[WC] ZrP (space group Fm-3m), at 2.5 GPa: DOS within ~0.2 eV of E_F = 0.458 states/eV per atom, mean Fermi velocity ⟨v_F⟩ = 7.892 10⁵ m/s
[GGA-PBEsol] tetragonal DyCeFe2Si2 (space group P4mm), ε_biax = +1% in the (001) plane, all other strains zero: DOS within ~0.2 eV of E_F = 1.778 states/eV per atom, spin polarization P close to the Fermi level = -58.77 %, largest local spin magnetic moment μ_spin = 4.689 μB, energy relative to the unstrained structure = 2.755 meV/atom, average in-plane stress (tensile positive) = 2.716 GPa
[GGA-PBE] trigonal PbWS3Se (space group P3m1), at 3 gigapascals: DOS within ~0.2 eV of E_F = 0.589 states/eV per atom
[optB88-vdW] tetragonal BaCaRu2O6 (space group I-42m), with the lattice vectors of SrCaRu2O6: DOS within ~0.2 eV of E_F = 0.538 states/eV per atom, spin polarization P close to the Fermi level = -19.06 %, largest local spin magnetic moment μ_spin = 1.132 μB
[optB88-vdW] fcc Ni: DOS within ~0.2 eV of E_F = 1.687 states/eV per atom, mean Fermi velocity ⟨v_F⟩ = 2.733 10⁵ m/s, spin polarization P close to the Fermi level = -79.73 %, arithmetic mean of the Voigt and Reuss shear moduli = 89.19 GPa, Hill-averaged Young's modulus = 232.8 GPa, elastic modulus C11 = 274.5 GPa; vs measured: shear modulus = 76 GPa (typical value), Young's modulus = 200 GPa (fcc), C11 = 246.5 GPa (cubic, single crystal, 298 K)
[LDA] monoclinic Pt3PdSi4 (space group Pm): DOS within ~0.2 eV of E_F = 0.233 states/eV per atom
[LDA] TiTe2, freestanding sheet: DOS within ~0.2 eV of E_F = 0.482 states/eV per atom, average in-plane Young's modulus of the sheet = 44.87 N/m
[PBE+D3(BJ)] trigonal ordered InP0.25Sb0.75 (space group P3m1), with the lattice vectors of In4AsSb3: DOS within ~0.2 eV of E_F = 0.059 states/eV per atom
[GGA-PBE] MgSnAs2 (space group R3m), +0.75% uniaxial strain along [11-20] (remark: doubtful): DOS within ~0.2 eV of E_F = 0.078 states/eV per atom
[AM05] tetragonal InPbSe2 (space group P4/mmm), with the lattice vectors of InPbS2: DOS within ~0.2 eV of E_F = 0.302 states/eV per atom, mean Fermi velocity ⟨v_F⟩ = 6.217 10⁵ m/s
[RPBE] rhombohedral RuCo (space group R-3m) (remark: not the ground state): DOS within ~0.2 eV of E_F = 1.306 states/eV per atom, mean Fermi velocity ⟨v_F⟩ = 4.237 10⁵ m/s, spin polarization P close to the Fermi level = -16.49 %, largest local spin magnetic moment μ_spin = 1.069 μB
[LDA] tetragonal FeCo4 (space group I4/mmm), +2% [100] uniaxial strain: DOS within ~0.2 eV of E_F = 1.123 states/eV per atom, spin polarization P close to the Fermi level = -47.18 %, largest local spin magnetic moment μ_spin = 2.456 μB
[GGA-PBE] bcc Ta: DOS within ~0.2 eV of E_F = 1.303 states/eV per atom, mean Fermi velocity ⟨v_F⟩ = 6.119 10⁵ m/s
[PBE+D3(BJ)] hexagonal MoPBr (space group P-6m2), at 3 gigapascals: DOS within ~0.2 eV of E_F = 0.821 states/eV per atom
[vdW-DF2] Ag5NiSn2 (space group Pmm2), at 9 GPa: DOS within ~0.2 eV of E_F = 0.369 states/eV per atom
[revPBE] rhombohedral BNbC2 (space group R3m): DOS within ~0.2 eV of E_F = 0.085 states/eV per atom